Simulation summary

1. CsMoAsO6 in Pnma: an independent-particle absorption spectrum (r²SCAN, shifted to HSE06's gap) birefringence Δn at 589 nm 0.118, index of refraction at 589 nm 2.30, calculated blueshift of the optical absorption onset from the electronic band gap 0.02 eV
2. Mo₃Se₂S₄ in #63: an independent-particle absorption spectrum (r²SCAN+rVV10, shifted to HSE06's gap) birefringence Δn at 589 nm 1.810, index of refraction at 589 nm 4.49, calculated blueshift of the optical absorption onset from the electronic band gap 0.70 eV
3. RaTeI in P4bm: an independent-particle absorption spectrum (r²SCAN+rVV10, shifted to HSE06's gap) birefringence Δn at 589 nm 0.103, index of refraction at 589 nm 2.25, calculated blueshift of the optical absorption onset from the electronic band gap 0.06 eV
4. InSBr in #59: an independent-particle absorption spectrum (r²SCAN+rVV10, shifted to HSE06's gap) birefringence Δn at 589 nm 0.163, index of refraction at 589 nm 2.44, calculated blueshift of the optical absorption onset from the electronic band gap 0.50 eV
5. lithium calcium tin telluride Li₄CaSn₄Te₇ in #156: an independent-particle absorption spectrum (r²SCAN+rVV10, shifted to HSE06's gap) birefringence Δn at 589 nm 1.182, index of refraction at 589 nm 5.10, calculated blueshift of the optical absorption onset from the electronic band gap 0.19 eV
6. indium bromide InBr in #63: an independent-particle absorption spectrum (r²SCAN+rVV10, shifted to HSE06's gap) birefringence Δn at 589 nm 0.522, index of refraction at 589 nm 3.14, calculated blueshift of the optical absorption onset from the electronic band gap 0.50 eV
7. NbTiSbO₆ in #5: an independent-particle absorption spectrum (r²SCAN, shifted to HSE06's gap) birefringence Δn at 589 nm 0.112, index of refraction at 589 nm 2.47, calculated blueshift of the optical absorption onset from the electronic band gap 0.04 eV
8. ordered Ta₀.₅Nb₀.₅OCl₂ in #5: an independent-particle absorption spectrum (r²SCAN+rVV10, shifted to HSE06's gap) birefringence Δn at 589 nm 0.613, index of refraction at 589 nm 2.40, calculated blueshift of the optical absorption onset from the electronic band gap 0.33 eV
9. g-C₃N₄ in #187: an independent-particle absorption spectrum (r²SCAN+rVV10, shifted to HSE06's gap) birefringence Δn at 589 nm 0.769, index of refraction at 589 nm 2.19, calculated blueshift of the optical absorption onset from the electronic band gap 0.27 eV
10. AgTi₂As₃O₁₂ in #167: an independent-particle absorption spectrum (r²SCAN, shifted to HSE06's gap) birefringence Δn at 589 nm 0.047, index of refraction at 589 nm 1.94, calculated blueshift of the optical absorption onset from the electronic band gap 0.06 eV
11. Ag5Hg4P8Cl5 in C2/m: an independent-particle absorption spectrum (r²SCAN+rVV10, shifted to HSE06's gap) birefringence Δn at 589 nm 0.348, index of refraction at 589 nm 2.95, calculated blueshift of the optical absorption onset from the electronic band gap 0.57 eV